The (100) surface of Co2ZrSi2 (I4/mmm) (3.7 Å film) was studied in PBEsol, where its electron work function equals 4.68 eV.
Within AM05, the (0001) surface of corundum-type Ti2O3 (R-3c) (9.3 Å film) is found to have an electron work function of 2.48 eV. Measurements on Ti2O3 (R-3c) find a work function of 3.9 eV (single crystal, (10-12) face, UHV cleaved).
Within PBE, Ru2TaTi(110) surface (P4/mmm, #123) (6.5 Å thin film) is found to have an electron work function of 4.66 eV.
AlAgLi2(110) surface (F-43m, #216) (6.6 Å thin film) was studied in PBE, where its electron work function equals 3.72 eV.
hexagonal close-packed elemental lithium(0001) surface (5.1 Å thin film) was studied in PBE, where its electron work function equals 3.37 eV. Measurements on Li (bcc, Im-3m) find a work function of 2.93 eV (298 K).
Within PBEsol, a thin (001)-oriented layer of Al9Rh2 (approx. thickness 9 Å, Pt instead of the outermost Al) is found to have an electron work function of 4.72 eV.
The (010) surface of WMoSi4 (Cmmm) (11.7 Å film) was studied in PBE, where its electron work function equals 4.47 eV.
Within LDA, the (001) surface of Ru2GeSi (P21) (14.3 Å film) is found to have an electron work function of 4.67 eV.